{"formula": "V_O near the m-HfO2(001)/a-SiO2 interface", "case": "3.4 Å into the amorphous SiO2 from interface 1, at a site bonded to 2 Si", "xc": "DFT (r2SCAN)", "remark": "one site in one model; the same calculation in HSE06 missed its lab check", "effective correlation energy U (negative for negative-U behavior), charge state +1 [eV]": -0.46, "effective correlation energy U (negative for negative-U behavior), charge state 0 [eV]": 3.74, "effective correlation energy U (negative for negative-U behavior), charge state -1 [eV]": -0.07}
{"formula": "an N dangling bond (backed by three Ga) near the interface of HfO2 on GaN(0001)", "case": "1.3 Å into the GaN from interface 2, the N face, (000-1), of GaN against HfO2", "xc": "DFT (r2SCAN)", "remark": "one site in one model; the defect moves or rebonds away from this site; the same calculation in HSE06 failed its lab check on Si and SiC", "effective correlation energy U (negative for negative-U behavior), charge state 0 [eV]": 0.23}
{"formula": "O at an interstitial site in amorphous In-Zn oxide (In:Zn = 2:1 at. ratio)", "case": "at a site where it rests at charge 0 as a peroxide ion, with O bonded to In at 2.18 Å, In at 2.28 Å, In at 2.38 Å, In at 2.59 Å, and O bonded to In at 2.23 Å, In at 2.33 Å, In at 2.49 Å", "xc": "DFT (r2SCAN)", "remark": "a learned potential made the glass; not checked against measurements, and a related check on crystals missed; a single hole may be bound too weakly; one site in one model; a lower form of another sort isn't counted", "effective electron–electron correlation energy U [eV]": -0.42}
{"formula": "O interstitial in amorphous In-Ga-Zn-O (In:Ga:Zn = 1:2:1)", "case": "at a site where it rests at charge 0 as a peroxide ion, with O bonded to Zn at 2.04 Å, Zn at 2.04 Å, Zn at 2.05 Å, and O bonded to Ga at 2.01 Å, In at 2.20 Å", "xc": "HISS", "remark": "a learned potential made the glass; not checked against measurements, and a related check on crystals missed; a single hole may be bound too weakly; one site in one model; includes a lasting rearrangement of the glass", "effective electron–electron correlation energy U [eV]": -0.86}
{"formula": "interstitial O in amorphous In-Ga-Zn oxide (In:Ga:Zn = 3:2:1)", "case": "at a site where it rests at charge 0 as a peroxide ion, with O bonded to In at 2.13 Å, and O bonded to In at 2.26 Å, In at 2.36 Å, In at 2.37 Å", "xc": "DD-PBE0", "remark": "a learned potential made the glass; not checked against measurements, and a related check on crystals missed; a single hole may be bound too weakly; one site in one model", "effective electron–electron correlation energy U [eV]": -1.60}
{"formula": "O at an interstitial site in amorphous In-Ga oxide (In:Ga = 1:1 at. ratio)", "case": "at a site where it rests at charge 0 as a peroxide ion, with O bonded to Ga at 1.97 Å, In at 2.23 Å, In at 2.53 Å, and O bonded to Ga at 1.85 Å, In at 2.34 Å", "xc": "HSE06 (relaxed in HSE06)", "remark": "a learned potential made the glass; not checked against measurements, and a related check on crystals missed; one site in one model", "effective electron–electron correlation energy U [eV]": -1.20}
{"formula": "N_O defect in amorphous InGaZnO4 with a low mass density of 5.53 g cm⁻³", "case": "at an O site originally bonded to Ga at 1.86 Å, Zn at 1.94 Å, In at 2.32 Å, In at 2.40 Å", "xc": "DD-PBE0", "remark": "a learned potential made the glass; not checked against measurements, and a related check on crystals missed; a single hole may be bound too weakly; one site in one model", "effective electron–electron correlation energy U [eV]": 0.04}
{"formula": "vacant O site near the boundary between non-crystalline Al2O3 and non-crystalline SiO2", "case": "2.6 Å into the amorphous Al2O3 from interface 1, at a site bonded to 3 Al", "xc": "hybrid DFT (HSE06)", "remark": "one site in one model; not converged with the cell's size; this method missed its lab check", "effective correlation energy U (negative for negative-U behavior), charge state -1 [eV]": -1.06}
{"formula": "interstitial H near the interface of nitrided SiO2 on 4H-SiC(11-20)", "case": "5.5 Å into the amorphous SiO2 from interface 1, bonded to 1 O at charge +1, bonded to 1 Si at charge -1", "xc": "hybrid DFT (HSE06)", "remark": "one site in one model; its depth differs with its charge; this method missed its lab check", "effective correlation energy U (negative for negative-U behavior), charge state 0 [eV]": -1.28}
{"formula": "interstitial hydrogen near the interface between amorphous HfO2 and the underlying amorphous Al2O3", "case": "0.8 Å into the amorphous Al2O3 from interface 2, bonded to 1 O at charge +1, bonded to 2 Hf at charge -1", "xc": "TASK", "remark": "one site in one model; the H stays a proton, with its electrons on the stack's own atoms; not converged with the cell's size; a charge may be bound only by the small cell; its depth differs with its charge; the same calculation in HSE06 missed its lab check", "effective correlation energy U (negative for negative-U behavior), charge state 0 [eV]": -3.52}
{"formula": "O interstitial in amorphous In-Ga-Zn-O (In:Ga:Zn = 1:4:1)", "case": "at a site where it rests at charge 0 as a peroxide ion, with O bonded to Ga at 1.92 Å, Ga at 1.95 Å, and O bonded to Zn at 2.07 Å, In at 2.25 Å", "xc": "hybrid DFT (HSE06)", "remark": "a learned potential made the glass; not checked against measurements, and a related check on crystals missed; a single hole may be bound too weakly; one site in one model", "effective electron–electron correlation energy U [eV]": -0.37}
{"formula": "interstitial O2 molecule in a-InZnO with In:Zn = 1:1", "case": "at a site beside a void where it rests at charge 0 as a triplet O2 molecule, with O bonded to In at 2.39 Å, and O bonded to In at 2.64 Å", "xc": "hybrid DFT (HSE06)", "remark": "a learned potential made the glass; not checked against measurements, and a related check on crystals missed; one site in one model", "effective electron–electron correlation energy U [eV]": 0.23}
{"formula": "interstitial O in amorphous In-Ga-Zn oxide (In:Ga:Zn = 1:3:2)", "case": "at a site where it rests at charge 0 as a peroxide ion, with O bonded to Ga at 1.87 Å, Zn at 2.06 Å, Zn at 2.44 Å, and O bonded to Zn at 1.94 Å, Zn at 1.99 Å", "xc": "HSE06 (relaxed in HSE06)", "remark": "a learned potential made the glass; not checked against measurements, and a related check on crystals missed; one site in one model", "effective electron–electron correlation energy U [eV]": -1.16}
{"formula": "interstitial oxygen near the interface between amorphous Al2O3 and the underlying amorphous InGa3Zn2O8", "case": "2.9 Å into the amorphous Al2O3 from interface 2, bonded to 4 Al at charge +2, bonded to 3 Al at charge -2", "xc": "hybrid DFT (HSE06)", "remark": "one site in one model; the defect moves or rebonds away from this site; this method missed its lab check", "effective correlation energy U (negative for negative-U behavior), charge state +1 [eV]": -0.71}
{"formula": "interstitial H near the orthorhombic Hf0.5Zr0.5O2(100)/amorphous Al2O3 interface", "case": "2.5 Å into the amorphous Al2O3 from interface 2, bonded to 1 O at charge +1, bonded to 2 Al at charge -1", "xc": "DFT (r2SCAN)", "remark": "one site in one model; the same calculation in HSE06 missed its lab check", "effective correlation energy U (negative for negative-U behavior), charge state 0 [eV]": -4.02}
{"formula": "missing oxygen atom near the interface of o-Hf0.5Zr0.5O2(100) on a-SiO2", "case": "1.8 Å into the orthorhombic Hf0.5Zr0.5O2 from interface 1, at a site bonded to 2 Hf + 1 Zr", "xc": "HISS", "remark": "one site in one model; the same calculation in HSE06 missed its lab check", "effective correlation energy U (negative for negative-U behavior), charge state 0 [eV]": 1.29, "effective correlation energy U (negative for negative-U behavior), charge state -1 [eV]": -0.09}
{"formula": "O vacancy near the Al2O3/cation-terminated In0.5Ga0.5As(001) interface", "case": "3.3 Å into the amorphous Al2O3 from interface 2, the lower cation-terminated (001) face of In0.5Ga0.5As against Al2O3, at a site bonded to 3 Al", "xc": "HISS", "remark": "one site in one model; a nearby site is lower; a lower state of another sort isn't counted; a lower structure may be missing; the same calculation in HSE06 missed its lab check", "effective correlation energy U (negative for negative-U behavior), charge state +1 [eV]": -1.46}
{"formula": "interstitial O2 molecule in a-GaZnO with Ga:Zn = 5:1", "case": "at a site beside a void where it rests at charge 0 as a triplet O2 molecule, with O bonded to no metal, and O bonded to no metal", "xc": "HISS", "remark": "a learned potential made the glass; not checked against measurements, and a related check on crystals missed; one site in one model", "effective electron–electron correlation energy U [eV]": 0.44}
{"formula": "a Si dangling bond (backed by three O) near the interface of SiO2 on Si(001) (model 4)", "case": "3.8 Å into the amorphous SiO2 from interface 1", "xc": "HISS", "remark": "one site in one model; the same calculation in HSE06 missed its lab check", "effective correlation energy U (negative for negative-U behavior), charge state 0 [eV]": 1.08}
{"formula": "one N atom replacing one O atom in amorphous In-Ga-Zn oxide (In:Ga:Zn atomic ratio 10:1:1)", "case": "at an O site originally bonded to Ga at 1.83 Å, Zn at 1.94 Å, In at 2.13 Å", "xc": "hybrid DFT (HSE06)", "remark": "a learned potential made the glass; not checked against measurements, and a related check on crystals missed; a single hole may be bound too weakly; one site in one model; may include the glass's own relaxation", "effective electron–electron correlation energy U [eV]": 0.57}
{"formula": "interstitial hydrogen near the interface between amorphous HfO2 and the underlying amorphous InGa3Zn2O8", "case": "0.2 Å into the amorphous InGa3Zn2O8 from interface 1, bonded to 1 O at charge +1, bonded to 1 Hf + 1 Zn at charge -1", "xc": "hybrid DFT (HSE06)", "remark": "one site in one model; this method missed its lab check", "effective correlation energy U (negative for negative-U behavior), charge state 0 [eV]": -3.74}
{"formula": "interstitial molecular O2 in amorphous In-Ga-Zn-O with In:Ga:Zn of 4:2:3", "case": "mean over sites beside voids", "xc": "HSE06 (relaxed in HSE06)", "remark": "a learned potential made the glass; not checked against measurements, and a related check on crystals missed", "effective electron–electron correlation energy U [eV]": 0.49}
{"formula": "threefold-coordinated Si atom with one dangling bond and three C neighbours, near the interface between Al2O3 and 4H-SiC(0001)", "case": "0.9 Å into the 4H-SiC from interface 1, the Si face, (0001), of 4H-SiC against Al2O3", "xc": "HISS", "remark": "one site in one model; the same calculation in HSE06 failed its lab check", "effective correlation energy U (negative for negative-U behavior), charge state 0 [eV]": 1.07}
{"formula": "interstitial H near the interfaces of the ZrO2/SiO2/Si(001) structure", "case": "1.0 Å into the Si from interface 1, the upper (001) face of Si against SiO2, bonded to 2 Si at charge +1, bonded to 1 Zr at charge -1", "xc": "DFT (r2SCAN)", "remark": "one site in one model; a lower state of another sort isn't counted; its depth differs with its charge; the same calculation in HSE06 missed its lab check", "effective correlation energy U (negative for negative-U behavior), charge state 0 [eV]": -1.81}